Calculated properties

Within r2SCAN, tetragonal OsLi$_{6}$N$_{4}$ (No. 137) is found to have a formation energy of -0.51 eV per atom. rhombohedral VTiO$_{3}$ (No. 148) was studied in HSE06, where its formation energy equals -2.98 eV per atom. Within r2SCAN, orthorhombic Ni$_{2}$LaCa (No. 38) is found to have a formation energy of -0.17 eV per atom. monoclinic MoO$_{2}$ (No. 14) was studied in r²SCAN0, where its formation energy equals -2.07 eV per atom. When it is measured, the formation enthalpy is -588 kJ/mol (298 K). Within r2SCAN, monoclinic RhFeS$_{4}$ (No. 14) is found to have a formation energy of -0.48 eV per atom. Within r2SCAN, CdMn2O4 (I41/amd) is found to have a formation energy of -1.87 eV per atom. Within r²SCAN+U, triclinic Fe$_{2}$Pb$_{3}$F$_{12}$ (No. 2) is found to have a formation energy of -2.62 eV per atom. orthorhombic MnV$_{2}$Si$_{6}$ (No. 21) was studied in r2SCAN, where its formation energy equals -0.36 eV per atom.